vdW-DF run on TiCoPd3Si10 in R3m finished: calculated bandgap energy = 0.0 eV
DFT-HSE06 run on Ca2TiSnO6 in Pmm2 finished: calculated bandgap energy = 4.3 eV
PBE+U run on MnLi2F4 in Cmmm, +2% biaxial strain in (001), no Poisson relaxation finished: calculated bandgap energy = 3.8 eV
PBE0@PBE run on anti-K2NiF4-type Ca4Sb2O, (001)-plane biaxial strain: -2% finished: calculated bandgap energy = 2.3 eV
vdW-DF-cx run on ordered Ta0.2Nb0.8 in Fmmm, same cell size and shape as TaMo4 finished: calculated bandgap energy = 0.0 eV
DFT-r2SCAN run on CdSr3F8 in Pm-3m finished: calculated bandgap energy = 5.4 eV
vdW-DF2 run on C in R-3m finished: calculated bandgap energy = 0.0 eV; vs experiment: C (phase not stated): band gap 5.5 eV (293 K, insulating carbon)
PBE+D3(BJ) run on ordered Ba0.5Sr0.5F2 in P4/mmm, (100)-plane biaxial strain: +2% finished: calculated bandgap energy = 6.3 eV
r2SCAN+D3(BJ) run on ordered In0.5Ga0.5S in P-6m2, +3% [0001] uniaxial strain, lateral dimensions fixed finished: calculated bandgap energy = 1.6 eV
PBE0@PBE run on PtZrS4 in P2/m, under uniaxial strain of -3% in the [010] direction finished: calculated bandgap energy = 1.9 eV
DFT-PBE run on AgMo3 in P2/m, under uniaxial strain of -1.5% in the [100] direction finished: calculated bandgap energy = 0.0 eV
DFT-PBE run on NbZrPb2O6 in P4/mmm, under uniaxial strain of +2.4% in the [100] direction finished: calculated bandgap energy = 0.0 eV